crystal; system; theory; remark; minimum He ion energy to give the threshold recoil [eV]; minimum Ne ion energy to give the threshold recoil [eV]; minimum Ar ion energy to give the threshold recoil [eV]; minimum Kr ion energy to give the threshold recoil [eV]; minimum Xe ion energy to give the threshold recoil [eV]; minimum electron energy to give the threshold recoil [keV]
(110)-oriented Si slab with one Si-H bond per top atom, to which 0.8 HF per nm² is then added; recoil ejection of H from the surface, kick along the outward normal to the H atom, which has 1 H-Si bond to the surface and lies 1.14 Å below the highest atom, 1.25 nm² cell at 0 K; r2SCAN molecular dynamics; "this method missed its lab check on differences between elements' cohesive energies; from the kinematics of one elastic head-on hit from behind, so not a sputtering threshold"; 6.07; 21.5; 40.6; 83.1; 129; 1.79
Si0.5Ge0.5(100)-(2×1), with one H on each dimer atom; recoil ejection of H from the surface, kick 50° from the outward normal at a random open azimuth to the H atom, which has 1 H-Ge bond to the surface and is outermost, 1.22 nm² cell at 0 K; r2SCAN molecular dynamics; "not checked against measurements; a weaker kick sends it skimming sideways, and might free it in the end; from the kinematics of one elastic head-on hit from behind, so not a sputtering threshold"; 6.13; 21.7; 41.0; 83.9; 130; 1.81